DFT results

Formula & Symmetry & Case & Theory & Remark & Result \\
\hline
Al4IrNi2Rh & R-3m & (11-20)-oriented surface, t_film = 4.2 Å & vdW-DF2 & doubtful: it includes the strain energy of another functional's geometry & surface energy 1.1 J/m² \\
Ge2PdSr2 & C2/m & neutral Ge vacancy (V_{Ge}) (9-fold site), supercell size: 30 atoms, reference: pure elements & PET-OMat-S (machine-learned potential) & - & defect formation energy 1.4 eV \\
BiSiTe3 & - & substitutional Sn impurity at the Bi site (Sn_{Bi}) in a sheet, Sn doping level: 16.7% & sX-LDA & - & calculated widest gap near the Fermi level 0.875 eV; net spin moment of the cell 1 μB; largest spin moment on one atom 0.192 μB \\
Al5Co6Ti & Cmmm & - & BLYP & - & density of states within about 0.4 eV of the Fermi level 0.611 states/eV per atom \\
GaN2Sc & C2/m & (010)-oriented surface, t_film = 7.7 Å & DFT (PBEsol) & doubtful: the cell's symmetry or starting geometry may have kept it from a lower structure & ionization potential 4.1 eV \\
Hf2InZn & P4/mmm & (110)-oriented surface, t_film = 10.7 Å & HISS & - & density of states within about 0.2 eV of the Fermi level 0.765 states/eV per atom \\
Co6Nb6Ta & R-3m & - & r2SCAN meta-GGA & - & volume 14 Å³ per atom \\
MgNa2Se4Sn & I-4 & substitutional Pb impurity at the Na site (Pb_{Na}) (site 1 of 2), 1-in-8 replacement & DFT (PBEsol) & - & calculated widest gap near the Fermi level 1.215 eV; calculated gap between filled and empty levels 0.000 eV \\
Cu3Ni3Ti2 & R32 & (10-10)-oriented surface, t_film = 3.9 Å & r2SCAN meta-GGA & - & density of states within about 0.2 eV of the Fermi level 0.720 states/eV per atom \\
Ag4CuMg5 & P4/mmm & - & r2SCAN meta-GGA & doubtful & density of states within about 0.4 eV of the Fermi level 0.255 states/eV per atom \\
Pt5ZnAs & P4/mmm & neutral B interstitial, 28-atom cell, from the pure elements & SevenNet-l3i5 (machine-learned potential) & - & defect formation energy 0.0 eV \\
Sc3Cd2InO8 & Cm & Ga substituting for Cd (site 2 of 2), 25% Ga & HSE06 hybrid DFT & - & calculated widest gap near the Fermi level 3.026 eV; calculated gap between filled and empty levels 0.000 eV \\